{"formula": "DyNi2Ga3", "sg": "#191", "case": "dilute-limit Te incorporation", "xc": "r2SCAN", "remark": "it replaces Dy", "enthalpy of dissolution per solute atom at saturation [eV]": 2.29, "solute-induced volume change [Å³ per solute atom]": 0.0}
{"formula": "AgMg2InSe4", "sg": "#121", "case": "silver-on-magnesium antisite defect (Ag_Mg), in the growth that favours it most", "xc": "r²SCAN+rVV10 with HSE06 band edges", "midgap formation energy [eV]": 0.49}
{"formula": "KCuS", "sg": "#62", "case": "sulfur monovacancy (V_S), in the growth that favours it most", "xc": "r²SCAN+rVV10 with HSE06 band edges", "remark": "further charges may be stable", "midgap formation energy [eV]": 2.53}
{"formula": "Hf3ZrBN3(210) slab", "sg": "#221", "case": "outermost layer HfN (out of Hf2BN), subsurface HfZrN2", "xc": "r2SCAN", "E_vac − EF [eV]": 2.5}
{"formula": "silver(II) hexafluoroantimonate (AgSb2F12)", "sg": "#2", "xc": "r²SCAN+rVV10", "χ (monolayer) [eV]": 9.17, "vertical distance between the top and bottom atoms of a layer [angstrom]": 7.51, "layer-to-layer distance in the crystal [angstrom]": 8.26, "min. interlayer contact length [angstrom]": 2.83}
{"formula": "tin(II) oxide carbodiimide (Sn2O(CN2))", "sg": "#56", "case": "manganese replacing tin (Mn_Sn)", "xc": "r²SCAN with HSE06 band edges", "(0/−1) CTL above the VBM [eV]": 1.72, "(0/−1) CTL below the CBM [eV]": 0.28}
{"formula": "Gd5Y3O12", "sg": "I212121", "case": "(011) surface, ending in GdO2 over Y2O2, from the bulk band edges", "xc": "HSE06", "ionization potential [eV]": 5.8}
{"formula": "SrLaPt2(011) slab", "sg": "#38", "case": "outermost layer La, subsurface Pt", "xc": "r2SCAN", "E_vac − EF [eV]": 2.2}
{"formula": "cubic Sc2O3", "sg": "Ia-3", "case": "interstitial Al", "xc": "r²SCAN with HSE06 band edges", "full width at half maximum of the emission band at 300 K for hole capture at charge 0 [eV]": 0.61}
{"formula": "Pb2UTeO8(010) slab", "sg": "#14", "case": "outermost layer O, subsurface Pb, from the bulk band edges", "xc": "r2SCAN", "electron affinity (EA) [eV]": 4.2}
{"formula": "rock-salt YBi", "sg": "Fm-3m", "case": "(111) surface, ending in half a plane of Y over Bi", "xc": "r²SCAN+rVV10", "mean tensile surface stress (τ11 + τ22)/2 [N/m]": -0.6}
{"formula": "aluminum selenide (Al2Se3)", "sg": "#9", "case": "selenium monovacancy (V_Se), site 4a at 0.36 0.41 0.12, in the growth that favours it most", "xc": "r²SCAN with HSE06 band edges", "remark": "further charges may be stable", "defect formation energy of the +2 charge state for EF at the valence band edge [eV]": -0.18, "defect formation energy of the +1 charge state for EF at the valence band edge [eV]": 1.28, "defect formation energy of the 0 charge state for EF at the valence band edge [eV]": 1.47}